{"formula": "InSbNAs", "sg": "P3m1", "xc": "DFT (LDA)", "softest optical mode frequency at q = 0 (negative if unstable) [cm-1]": 69.70}
{"formula": "MgZnO₂", "sg": "Pmn2₁", "case": "-1.5% [001] uniaxial strain", "xc": "MACE-MPA-0 (machine-learned potential)", "strain energy [meV per atom]": 1.042, "tension-positive uniaxial stress [GPa]": -1.754}
{"formula": "Sb₄SSe₃Te₂", "case": "2D form", "xc": "PBE0@PBE", "calculated band gap Eg [eV]": 1.39}
{"formula": "Ga₂AlSb₃", "sg": "I4̄m2", "xc": "r2SCAN+D3(BJ)", "harmonic average of the effective mass of holes over crystal directions [m_e]": 0.146, "modulus of rigidity (Hill average) [GPa]": 34.61, "Hill Young's modulus EH [GPa]": 86.43, "elastic stiffness coefficient c11 [GPa]": 109.8, "elastic stiffness coefficient c12 [GPa]": 21.27}
{"formula": "SiGe", "sg": "P6̄m2", "case": "at a pressure of 1.5 GPa", "xc": "SevenNet-0 (machine-learned potential)", "atomic volume [Å³/atom]": 21.5}
{"formula": "Mg₂In₂O₅", "sg": "C2/m", "xc": "DFT-PBE", "electron effective mass m* [m_e]": 0.25}
{"formula": "HfTiSi4", "sg": "Amm2", "xc": "DFT-PBEsol", "formation enthalpy [eV per atom]": -0.66}
{"formula": "CaZnCl₄", "case": "2D form, +1.5% equibiaxial in-plane strain", "xc": "DFT-PBE", "mean nearest-neighbor separation [angstrom]": 2.555, "thickness t measured between outermost atomic centres [angstrom]": 2.772, "shortest Cl nearest-neighbour distance [angstrom]": 2.479, "largest Cl–ligand distance in the first coordination shell [angstrom]": 2.766}
{"formula": "AuTeI", "sg": "P2₁/c", "case": "biaxial ε∥ = +1.5%, (010) plane", "xc": "PBE+D3(BJ)", "strain energy [meV per atom]": 1.272, "mean in-plane stress (negative in compression) [GPa]": 0.438}
{"formula": "ZrTa₂Si₆", "sg": "C222", "case": "biaxially strained by -2.4% in the (010) plane, cell otherwise fixed", "xc": "LAK", "average DOS within approximately ±0.2 eV of the Fermi level [states/eV per atom]": 0.191}
{"formula": "α-elemental magnesium", "case": "biaxial ε∥ = -2.4%, (112̄0) plane", "xc": "DFT (r2SCAN)", "remark": "without LO-TO splitting", "ω_max(Γ) [cm-1]": 289, "measured": "unstrained Mg (hcp, P63/mmc): highest zone-centre phonon = 7.23 THz (290 K, Γ3+ mode, from force-constant fit to measured phonon data)"}
{"formula": "BeCd₂HgTe₄", "sg": "Pm", "case": "biaxial ε∥ = +0.75%, (010) plane", "xc": "DFT-PBE", "unit cell dimension a [angstrom]": 6.476, "unit-cell edge length b [angstrom]": 4.456, "c-axis lattice parameter [angstrom]": 9.089, "ρ_calc [g/cm³]": 5.981, "mean nearest-neighbor separation [angstrom]": 2.672, "shortest Hg nearest-neighbour distance [angstrom]": 2.859}